First-principles data

Compound, Space group, System, Functional, Result, lab value
Mn4Li2KRbAs4, "P4/nmm, No. 129", -, DFT-r2SCAN, density 4.15 g/cm³; energy above competing phases 4 meV/atom; cohesive energy 3.12 eV/atom, -
Mo2Ni21B7, Fm-3m, -, DFT-r2SCAN, density 8.75 g/cm³; energy above competing phases 86 meV/atom; cohesive energy 5.24 eV/atom; states at Fermi level 0.81 per eV per atom, -
Mo3O4, "I41/amd, No. 141", -, r2SCAN+U, density 6.54 g/cm³; energy above competing phases 211 meV/atom, -
CdMg2Te3, "Cc, No. 9", -, r2SCAN+rVV10, density 4.46 g/cm³; energy above competing phases 2 meV/atom; cohesive energy 2.94 eV/atom, -
Be2GeSiN4, "Pc, No. 7", -, DFT-r2SCAN, density 4.14 g/cm³; energy above competing phases 3 meV/atom; cohesive energy 5.49 eV/atom, -
Pd6LaCa, "P4mm, No. 99", spin-paired calculation, DFT-r2SCAN, density 9.33 g/cm³; cohesive energy 4.50 eV/atom; states at Fermi level 0.331 per eV per atom, -
Sn2Ti2F15, "P1, No. 1", -, r2SCAN+U+rVV10, density 3.48 g/cm³; energy above competing phases 51 meV/atom, -
HfRbON, "Pbca, No. 61", -, r2SCAN+rVV10, density 6.19 g/cm³; energy above competing phases 176 meV/atom; cohesive energy 5.85 eV/atom, -
Ti2Ta3Hg2C4, P-3m1, -, DFT-r2SCAN, density 12.30 g/cm³; energy above competing phases 43 meV/atom; cohesive energy 6.55 eV/atom; states at Fermi level 0.32 per eV per atom, -
Pt2YLa2, "R-3, No. 148", -, DFT-r2SCAN, density 9.37 g/cm³; energy above competing phases 2 meV/atom; cohesive energy 5.76 eV/atom; states at Fermi level 0.81 per eV per atom, -
Cu5TeS2, "Cmc21, No. 36", -, DFT-r2SCAN, density 5.93 g/cm³; energy above competing phases 28 meV/atom; cohesive energy 3.62 eV/atom; states at Fermi level 0.42 per eV per atom, -
K3NaRu2O8, C2/c, -, DFT-r2SCAN, density 3.38 g/cm³; energy above competing phases 21 meV/atom; cohesive energy 4.26 eV/atom, -
GaTe, "P-3m1, No. 164", -, r2SCAN+rVV10, density 5.38 g/cm³; energy above competing phases 9 meV/atom; cohesive energy 3.18 eV/atom, "GaTe (monoclinic, C2/m): density = 5.44 g/cm³"
NbAgO2F2, "Cmmm, No. 65", -, DFT-r2SCAN, density 5.23 g/cm³; energy above competing phases 38 meV/atom; cohesive energy 5.21 eV/atom, -
VN, P63/mmc, -, DFT-r2SCAN, density 6.38 g/cm³; energy above competing phases 101 meV/atom; cohesive energy 5.98 eV/atom; states at Fermi level 0.31 per eV per atom, "VN (NaCl type, Fm-3m): cohesive energy = 6.24 eV per atom; VN (cubic, Fm-3m): density = 6.04 g/cm³"
Ti2ScMgCN3, "R3m, No. 160", -, DFT-r2SCAN, density 4.41 g/cm³; energy above competing phases 110 meV/atom; cohesive energy 6.11 eV/atom; states at Fermi level 0.11 per eV per atom, -
Sn2Se3, "Pnma, No. 62", -, r2SCAN+rVV10, density 5.64 g/cm³; energy above competing phases 32 meV/atom; cohesive energy 3.43 eV/atom, -
zircon-type VLuO4, -, -, DFT-r2SCAN, density 6.29 g/cm³; energy above competing phases -195 meV/atom; cohesive energy 6.64 eV/atom, "density = 6.266 g/cm³ (zircon-type, single crystal, 296 K, X-ray density, single-crystal X-ray diffraction)"
Zn2CuRhSb2, "I-42d, No. 122", -, r2SCAN+rVV10, density 8.17 g/cm³; energy above competing phases 106 meV/atom; cohesive energy 3.35 eV/atom; states at Fermi level 0.38 per eV per atom, -
pyrochlore Zr2Y2O7, -, -, DFT-r2SCAN, density 5.43 g/cm³; energy above competing phases 55 meV/atom; cohesive energy 7.37 eV/atom, -
In2Cd2Te5, "C2, No. 5", -, r2SCAN+rVV10, density 5.75 g/cm³; energy above competing phases 6 meV/atom; cohesive energy 2.75 eV/atom, -
Hg2Ag2Zr15Sb, "R-3m, No. 166", -, r2SCAN+rVV10, density 8.21 g/cm³; energy above competing phases 61 meV/atom; cohesive energy 5.20 eV/atom; states at Fermi level 0.78 per eV per atom, -
CaN4, "I41/amd, No. 141", -, DFT-PBEsol, density 2.03 g/cm³; energy above competing phases 48 meV/atom; states at Fermi level 0.41 per eV per atom, -
cubic BAs, F-43m, -, DFT-r2SCAN, density 5.20 g/cm³; energy above competing phases 19 meV/atom; cohesive energy 4.63 eV/atom, density = 5.22 g/cm³